Q: What does r2SCAN meta-GGA give for ScZnGa in P-6m2?
A: The V/N is 17.4 Å³/atom.

Q: What does DFT (PBE) give for NaReO4 in P6222?
A: The V/N is 21.0 Å³/atom.

Q: What does r2SCAN meta-GGA give for Mg3WO6 in R-3?
A: The V/N is 10.9 Å³/atom.

Q: What does r2SCAN meta-GGA give for ScAsS in P4/nmm?
A: The V/N is 18.2 Å³/atom.